{"compound": "C16H16O2", "space_group": "P21/c, no. 14", "method": "r2SCAN+rVV10 shifted to the HSE06 gap", "RI (long-wavelength limit)": 2.37, "electronic part of the relative permittivity (ε_el)": 5.62, "index of refraction at 589 nm": 2.27, "Δn (long-wavelength limit)": 1.493, "optical birefringence at 589 nm": 0.806, "threshold energy for direct absorption of 1 per micrometer [eV]": 1.70}
{"compound": "Li5NiSi2O8", "space_group": "C2, no. 5", "method": "r2SCAN+U shifted to the HSE06 gap", "RI (long-wavelength limit)": 1.76, "electronic part of the relative permittivity (ε_el)": 3.09, "index of refraction at 589 nm": 1.86, "Δn (long-wavelength limit)": 0.106, "optical birefringence at 589 nm": 0.181, "threshold energy for direct absorption of 1 per micrometer [eV]": 2.69}
{"compound": "KNaSnS2", "space_group": "C2/m", "method": "r2SCAN+rVV10 shifted to the HSE06 gap", "RI (long-wavelength limit)": 2.19, "electronic part of the relative permittivity (ε_el)": 4.81, "index of refraction at 589 nm": 2.39, "Δn (long-wavelength limit)": 0.151, "optical birefringence at 589 nm": 0.222, "threshold energy for direct absorption of 1 per micrometer [eV]": 2.35}
{"compound": "RbLa2Ti2NbO10", "space_group": "P4mm", "method": "r2SCAN shifted to the HSE06 gap", "RI (long-wavelength limit)": 2.07, "electronic part of the relative permittivity (ε_el)": 4.29, "index of refraction at 589 nm": 2.12, "Δn (long-wavelength limit)": 0.057, "optical birefringence at 589 nm": 0.054, "Abbe number": 28}
{"compound": "KAgCO3", "space_group": "Ibca", "method": "r2SCAN shifted to the HSE06 gap", "RI (long-wavelength limit)": 1.81, "electronic part of the relative permittivity (ε_el)": 3.28, "index of refraction at 589 nm": 1.85, "Δn (long-wavelength limit)": 0.070, "optical birefringence at 589 nm": 0.069, "Abbe number": 25}
{"compound": "C18H26N4NiO4", "space_group": "P-1, no. 2", "method": "r2SCAN+rVV10 shifted to the HSE06 gap", "RI (long-wavelength limit)": 1.69, "electronic part of the relative permittivity (ε_el)": 2.84, "index of refraction at 589 nm": 1.72, "Δn (long-wavelength limit)": 0.241, "optical birefringence at 589 nm": 0.276, "Abbe number": 30}
{"compound": "InVO2(SeO3)2", "space_group": "Pm, no. 6", "method": "r2SCAN shifted to the HSE06 gap", "RI (long-wavelength limit)": 2.01, "electronic part of the relative permittivity (ε_el)": 4.06, "index of refraction at 589 nm": 2.09, "Δn (long-wavelength limit)": 0.276, "optical birefringence at 589 nm": 0.349, "Abbe number": 15}
{"compound": "Rb5Se3", "space_group": "I4/m, no. 87", "method": "r2SCAN+rVV10 shifted to the HSE06 gap", "RI (long-wavelength limit)": 1.93, "electronic part of the relative permittivity (ε_el)": 3.73, "index of refraction at 589 nm": 2.01, "Δn (long-wavelength limit)": 0.092, "optical birefringence at 589 nm": 0.122, "threshold energy for direct absorption of 1 per micrometer [eV]": 3.42}
{"compound": "Ba(SH)2", "space_group": "P-3m1, no. 164", "method": "r2SCAN+rVV10 shifted to the HSE06 gap", "RI (long-wavelength limit)": 1.80, "electronic part of the relative permittivity (ε_el)": 3.24, "index of refraction at 589 nm": 1.85, "Δn (long-wavelength limit)": 0.048, "optical birefringence at 589 nm": 0.063, "Abbe number": 25}
{"compound": "Lu2MgS4", "space_group": "Fd-3m", "method": "r2SCAN shifted to the HSE06 gap", "RI (long-wavelength limit)": 2.26, "electronic part of the relative permittivity (ε_el)": 5.12, "index of refraction at 589 nm": 2.37, "Abbe number": 17, "threshold energy for direct absorption of 1 per micrometer [eV]": 3.70, "calculated absorption onset relative to the band gap [eV]": 0.82}
{"compound": "Cs3Zn2PaO6", "space_group": "P-3m1", "method": "r2SCAN shifted to the HSE06 gap", "RI (long-wavelength limit)": 1.81, "electronic part of the relative permittivity (ε_el)": 3.27, "index of refraction at 589 nm": 1.85, "Δn (long-wavelength limit)": 0.025, "optical birefringence at 589 nm": 0.030, "Abbe number": 30}
{"compound": "C22H28F2O9", "space_group": "C2, no. 5", "method": "r2SCAN+rVV10 shifted to the HSE06 gap", "RI (long-wavelength limit)": 1.63, "electronic part of the relative permittivity (ε_el)": 2.66, "index of refraction at 589 nm": 1.66, "Δn (long-wavelength limit)": 0.144, "optical birefringence at 589 nm": 0.160, "Abbe number": 35}
{"compound": "BaSrGdNbO6", "space_group": "P-1, no. 2", "method": "r2SCAN shifted to the HSE06 gap", "RI (long-wavelength limit)": 2.04, "electronic part of the relative permittivity (ε_el)": 4.17, "index of refraction at 589 nm": 2.09, "Δn (long-wavelength limit)": 0.015, "optical birefringence at 589 nm": 0.016, "Abbe number": 32}
{"compound": "Hg3Tl2S2", "space_group": "Cmmm, no. 65", "method": "r2SCAN+rVV10 shifted to the HSE06 gap", "RI (long-wavelength limit)": 3.17, "electronic part of the relative permittivity (ε_el)": 10.1, "index of refraction at 589 nm": 4.37, "Δn (long-wavelength limit)": 0.571, "optical birefringence at 589 nm": 1.409, "threshold energy for direct absorption of 1 per micrometer [eV]": 1.72}
{"compound": "EuY3(PO4)4", "space_group": "Cm", "method": "r2SCAN shifted to the HSE06 gap", "RI (long-wavelength limit)": 1.69, "electronic part of the relative permittivity (ε_el)": 2.85, "index of refraction at 589 nm": 1.70, "Δn (long-wavelength limit)": 0.088, "optical birefringence at 589 nm": 0.097, "Abbe number": 60}
{"compound": "Ca3Al2(SeO3)6", "space_group": "R-3c, no. 167", "method": "r2SCAN shifted to the HSE06 gap", "RI (long-wavelength limit)": 1.83, "electronic part of the relative permittivity (ε_el)": 3.35, "index of refraction at 589 nm": 1.86, "Δn (long-wavelength limit)": 0.131, "optical birefringence at 589 nm": 0.140, "Abbe number": 40}